Simulation summary

YLuCuO2 (I4mm)
functional: rev-vdW-DF2
D(E) averaged from about 0.2 eV below to about 0.2 eV above E_F: 0.223 states/eV per atom

NbSiAs (No. 129), -2% biaxial strain in the (110) plane
functional: DFT-PBEsol
D(E) averaged from about 0.2 eV below to about 0.2 eV above E_F: 0.190 states/eV per atom
free-carrier plasma energy averaged over all directions: 2.387 eV
⟨ρλ⟩ (orientational average): 39.22 10⁻¹⁶ Ω m²
E_strained − E_unstrained: 17.32 meV/atom
average in-plane stress (tensile positive): -9.164 GPa

BaCu4P2 (No. 65)
functional: MS-PBEl
D(E) averaged from about 0.2 eV below to about 0.2 eV above E_F: 0.352 states/eV per atom

MoP2 (Fd-3m)
functional: BLYP
D(E) averaged from about 0.2 eV below to about 0.2 eV above E_F: 0.771 states/eV per atom

W5Ru3 (No. 123)
functional: DFT (LDA)
D(E) averaged from about 0.2 eV below to about 0.2 eV above E_F: 1.344 states/eV per atom

Pb2ZrTaO6 (No. 160)
functional: hybrid DFT (HSE06)
remark: doubtful: a missing or small moment may come from starting with too little spin, or none
D(E) averaged from about 0.2 eV below to about 0.2 eV above E_F: 0.405 states/eV per atom

Au2In (No. 139)
functional: DFT-PBEsol
D(E) averaged from about 0.2 eV below to about 0.2 eV above E_F: 0.325 states/eV per atom
mean carrier speed at the Fermi energy: 11.05 10⁵ m/s
modulus of rigidity (Hill average): 18.97 GPa
polycrystalline Young's modulus (Hill): 53.92 GPa
C11: 115.1 GPa
C12: 99.17 GPa

ZrNb2Te6 (No. 162), on the lattice of ZrTi2Te6
functional: optB88-vdW
D(E) averaged from about 0.2 eV below to about 0.2 eV above E_F: 0.719 states/eV per atom

TbRu2B2 (No. 139), -0.5% uniaxial strain along [110]
functional: PBEsol+SOC
D(E) averaged from about 0.2 eV below to about 0.2 eV above E_F: 1.684 states/eV per atom
highest spin magnetic moment among all atomic sites: 5.759 Bohr magnetons
maximum magnitude of the site-projected orbital moment: 1.476 Bohr magnetons

Nb3Au2 (I4/mmm), +2.4% biaxial strain in the (001) plane, other dimensions held
functional: r2SCAN+rVV10
D(E) averaged from about 0.2 eV below to about 0.2 eV above E_F: 0.660 states/eV per atom

ZrTiSi4 (No. 12)
functional: DFT (LDA)
D(E) averaged from about 0.2 eV below to about 0.2 eV above E_F: 0.663 states/eV per atom

Ba2SrSc (P4mm)
functional: r2SCAN+SOC
D(E) averaged from about 0.2 eV below to about 0.2 eV above E_F: 1.465 states/eV per atom

ZrHf2SSe5 (No. 156), on the lattice of ZrPt2SSe5
functional: rVV10
D(E) averaged from about 0.2 eV below to about 0.2 eV above E_F: 0.132 states/eV per atom

RbTaF3 (No. 221), -0.75% biaxial strain in the (001) plane
functional: DFT (r2SCAN)
D(E) averaged from about 0.2 eV below to about 0.2 eV above E_F: 1.101 states/eV per atom
E_strained − E_unstrained: 0.471 meV/atom
average in-plane stress (tensile positive): -0.878 GPa

AlB2-type ZrB2 (P6/mmm), +4.5% shear strain between [11-20] and [1-100]
functional: DFT (r2SCAN)
D(E) averaged from about 0.2 eV below to about 0.2 eV above E_F: 0.097 states/eV per atom
E_strained − E_unstrained: 17.23 meV/atom
shear stress: 11.85 GPa

Pd5In (No. 189), on the lattice of Ag5In
functional: r2SCAN+rVV10
D(E) averaged from about 0.2 eV below to about 0.2 eV above E_F: 0.837 states/eV per atom

HfTiZn2 (No. 99)
functional: r2SCAN+SOC
D(E) averaged from about 0.2 eV below to about 0.2 eV above E_F: 0.746 states/eV per atom
mean carrier speed at the Fermi energy: 3.060 10⁵ m/s

YSc2Al6 (No. 191)
functional: r2SCAN+SOC
D(E) averaged from about 0.2 eV below to about 0.2 eV above E_F: 0.371 states/eV per atom

ScCo3B2 (P6/mmm), +1% uniaxial strain along [11-20]
functional: hybrid DFT (HSE06)
D(E) averaged from about 0.2 eV below to about 0.2 eV above E_F: 0.269 states/eV per atom
E_strained − E_unstrained: 1.004 meV/atom
uniaxial stress (tension positive): 3.480 GPa

Ba2Mg3In (No. 166), on the lattice of Ba2Mg3Al
functional: HISS
D(E) averaged from about 0.2 eV below to about 0.2 eV above E_F: 0.714 states/eV per atom

SnGe2Pb5 (R3m)
functional: SCAN+rVV10
D(E) averaged from about 0.2 eV below to about 0.2 eV above E_F: 0.227 states/eV per atom

Ta2W3Ti2 (No. 166), on the lattice of Ta2W3Mo2
functional: BEEF-vdW
D(E) averaged from about 0.2 eV below to about 0.2 eV above E_F: 1.294 states/eV per atom

Nb2TiMo (F-43m), on the lattice of Nb2WMo
functional: DFT (r2SCAN)
D(E) averaged from about 0.2 eV below to about 0.2 eV above E_F: 1.438 states/eV per atom
mean carrier speed at the Fermi energy: 4.605 10⁵ m/s

SnPbGe2Te6 (No. 149), -0.5% biaxial strain in the (0001) plane
functional: r2SCAN+SOC
D(E) averaged from about 0.2 eV below to about 0.2 eV above E_F: 0.309 states/eV per atom